{"compound": "cleavage of AlHF* into AlF* + H* on a D0₂₃ ZrAl3(110) slab terminated by Al", "method": "optB88-vdW//rev-vdW-DF2", "remark": "this method puts whole depositions too far uphill", "reaction energy for separately adsorbed reactants and products [eV]": 0.26}
{"compound": "gaseous GeCl2(NMe2)", "system": "name: dichloro(dimethylamido)germanium", "method": "binary-encounter-Bethe (BEB) theory on Hartree-Fock orbitals with an ωB97M-V threshold", "remark": "this method missed its lab check; its ionization threshold is unsure", "total electron ionization (EI) cross-section maximum [Å²]": 16.5}
{"compound": "(0001)-oriented wurtzite ZnO between short-circuited (110)-oriented RhAl electrodes", "system": "thickness = 8 cation planes, misfit strain applied to the CsCl-type RhAl electrodes, abrupt interfaces and a single domain assumed", "method": "LDA on r²SCAN+rVV10 geometries", "remark": "the same calculation in HSE06 missed its lab check; the electrode is strained by up to 6.0%; carriers spilled into the film in r2SCAN+rVV10, so barriers and fields reflect a pinned band edge, not the interface", "electron barrier height for polarization directed away from the interface [eV]": -1.05, "electron SBH at the interface on the head side of the polarization vector [eV]": -0.05, "hole SBH at the interface on the tail side of the polarization vector [eV]": 1.80, "Φp (P pointing toward the interface) [eV]": 0.80}
{"compound": "amorphous indium gallium oxide with an atomic In:Ga ratio of 1:2", "system": "O atom (bonded to 3 Ga; 2.99 Å from the defect) at an O vacancy holding one H (charge +1; as H on metal; the missing O was bonded to 3 Ga; nearest metals Ga at 1.9 Å, Ga at 2.3 Å, Ga at 2.7 Å, Ga at 2.9 Å and Ga at 2.9 Å)", "method": "HSE06 on r²SCAN geometries", "remark": "such values missed their lab check; a learned potential made the glass", "C_Q (e²qQ/h) of ¹⁷O [MHz]": 6.70}
{"compound": "OH⁻ attack on Si(SiH3)3–Br (molecular model of silicon after a halogen etch) in water with rupture of the Si–Br bond", "system": "4 extra explicit H2O, [etchant] = 1 M, associative alternative to the lowest pathway found", "method": "ωB97M-V/C-PCM//B3LYP-D4", "remark": "this method missed its lab check; rough, as a constrained structure stands in for a saddle", "effective activation Gibbs energy at 25 °C (maximum rise above the lowest preceding minimum, reactants included) [kJ/mol]": 34.5}
{"compound": "SiBrI2* → SiBrI* + I* on the Si-terminated Mo5Si3(110) surface", "method": "harmonic transition-state theory on rev-vdW-DF2", "remark": "this method missed its lab check on barriers; the saddle is mainly another motion than the bond's breaking; further bonds break past the saddle", "log10 of the forward rate constant in s⁻¹ at 200 °C": 11.6, "log10 of the forward rate constant in s⁻¹ at 300 °C": 11.8, "log10 of the forward rate constant in s⁻¹ at 400 °C": 12.0, "log10 of the reverse reaction rate per site in s⁻¹ at unit coverages and 300 °C": 3.7}
{"compound": "H interstitial near where HfO2 meets the (0001) face of GaN", "system": "interface 2: HfO2 on the (000-1) N-terminated face of GaN, site 2.4 Å into the GaN, bonded to 1 N at q = +1, to 3 Ga at q = -1", "method": "hybrid DFT (HSE06)", "remark": "one site in one model; one charge is only metastable; its depth differs with its charge; this method missed its lab check; includes rebonding", "configuration-coordinate difference ΔQ between the +1 and -1 charge states [amu^½ Å]": 9.0}
{"compound": "interstitial N at the coincidence interface of tetragonal MoSi2(110) with TiN(001)", "system": "1 solute per 1.06 nm², 6:12 surface unit cell match, twist angle 1.7°, TiN strain 2.7% and -3.8%", "method": "DFT (PBEsol)", "remark": "not checked against measurements; an idealized interface, with no sites tried inside the TiN", "segregation energy of the most favorable segregation site, with respect to an interstitial site in bulk MoSi2 (negative for binding) [eV]": -3.41}
{"compound": "amorphous In-Ga-Zn oxide (In:Ga:Zn = 2:1:2)", "system": "O atom (bonded to 2 In and 1 Ga; 2.77 Å from the defect) at interstitial H (charge +1; as a hydroxyl; nearest metals In at 2.6 Å, Zn at 2.7 Å, In at 2.7 Å, Ga at 2.7 Å and In at 3.0 Å)", "method": "LAK on r²SCAN geometries", "remark": "such values missed their lab check; a learned potential made the glass", "C_Q (e²qQ/h) of ¹⁷O [MHz]": 4.58}
{"compound": "Be and Ti co-doped wurtzite AlN (4.17% and 4.17% of cation sites, respectively)", "system": "zero external stress, random alloy modelled by one Al44Be2Ti2N48 SQS", "method": "r²SCAN+rVV10", "N effective coordination number": 4.0, "mean bond length of nitrogen atoms [Å]": 1.887}
{"compound": "trimolybdenum silicide (Mo3Si)", "space_group": "Pm-3n", "system": "unsupported Ø 0.43 nm nanowire with [110] axial orientation, made, 7 atoms per unit cell, composition Mo5Si2", "method": "DFT (r2SCAN)", "fraction of bulk bonds broken in the ideal cut (bond cutoff 3.28 Å) [%]": 62, "undercoordinated atom fraction (as cut, before relaxation) [%]": 100}
{"compound": "acid hydrolysis of the Si–Si bond in the silicon cluster model Si(SiH3)3-SiH3 by H3O⁺ in aqueous solution", "system": "adduct-free direct alternative to the lowest reaction path identified, at 1 M etchant with 3 more explicit waters", "method": "PBE0-D3(BJ)/SMD//B3LYP-D4", "remark": "this method missed its lab check; probably too high, as the hydronium must stay beside the bond", "effective activation Gibbs energy at 25 °C (maximum rise above the lowest preceding minimum, reactants included) [kJ/mol]": 215.6}
{"compound": "OH⁻-induced splitting of In(OH)2(H2O)-PH2 (InP model cluster) at its In–P bond under aqueous conditions", "system": "no additional explicit H2O molecules, 1 mol/L etchant, hydrolytic route", "method": "B3LYP-D4/C-PCM", "remark": "this method missed its lab check; the metal has fewer neighbors than in many solids, so may react far more easily than its film; the metal may hold too few waters; with so few waters the barrier may be far off; ωB97M-V's barriers on metals are below measured ones", "ΔG at 25 °C from the lower to the upper of the two points defining the ωB97M-V barrier [kJ/mol]": 121.2}
{"compound": "amorphous gallium zinc oxide with an atomic Ga:Zn ratio of 2:1", "system": "Zn atom (bonded to 3 O and 1 H; to 5 O without the defect; 1.93 Å from the defect) at an O vacancy holding two H (charge 0; as two H on metals; the missing O was bonded to 2 Ga and 2 Zn; nearest metals Ga at 2.2 Å, Ga at 2.4 Å, Zn at 2.5 Å, Zn at 2.6 Å and Ga at 3.6 Å)", "method": "LAK on r²SCAN geometries", "remark": "such values missed their lab check; a learned potential made the glass", "C_Q (e²qQ/h) of ⁶⁷Zn [MHz]": 30.5}
{"compound": "wurtzite gallium(III) nitride", "space_group": "P6_3mc", "system": "iridium on the gallium site, charge -1, spin 3/2, about C3v symmetry, nucleus: N with 3 Ga at 1.90 to 1.91 Å and 1 Ir at 2.14 Å, 2.14 Å from the atom with the most spin, mean of 3 alike", "method": "r²SCAN on HSE06 geometries", "¹⁴N nuclear quadrupole coupling constant [MHz]": 0.11, "∫(ρ↑ − ρ↓) dV over the atom's Voronoi cell [electrons]": 0.180}
{"compound": "3R-indium(II) selenide", "system": "silver in an interstitial position", "method": "r²SCAN+rVV10", "dNN(Ag–Se) at q = +1 [Å]": 2.79}